solid Fe2(C2H4OSe2)(CO)6 (C2H4OSe2 has SMILES [Se-]COC[Se-]) (molecular crystal, space group P21, 2 formula units per primitive cell, an ordered model of a disordered crystal) was studied in rev-vdW-DF2 (remark: this method missed its lab check on differences between like compounds; probably too high, as the crystal has no thermal expansion or disorder), where its solid-to-vapor entropy change at 1 bar and 298 K equals 233 J/(mol K).
Within rev-vdW-DF2, solid C3H12BN (SMILES [BH3-][NH2+]CCC) (molecular crystal, space group P21/c, Z = 4 in the primitive cell) (remark: this method missed its lab check on differences between like compounds; probably too high, as the crystal has no thermal expansion or disorder) is found to have a solid-to-vapor entropy change at 1 bar and 298 K of 184 J/(mol K).
Within rev-vdW-DF2, solid Zn(C8H14NO)2 (C8H14NO has SMILES CCCN=C(C)C=C(C)[O-]) (molecules packed in space group C2, Z(primitive) = 2) (remark: this method missed its lab check on differences between like compounds; probably too high, as the crystal has no thermal expansion or disorder) is found to have a solid-to-vapor entropy change at 1 bar and 298 K of 265 J/(mol K).
Within rev-vdW-DF2, solid Cr(py)(CO)3 (molecular crystal, space group P21/c, Z = 4 in the primitive cell) (remark: this method missed its lab check on differences between like compounds; probably too high, as the crystal has no thermal expansion or disorder) is found to have a solid-to-vapor entropy change at 1 bar and 298 K of 209 J/(mol K).